Computed values

Task: estimate the r2SCAN meta-GGA result for Zr<sub>2</sub>CrPt [P4/mmm].
Answer: volume dependence of the magnetic moment, ∂ln m/∂ln V 5.12 and bulk modulus of elasticity 138 GPa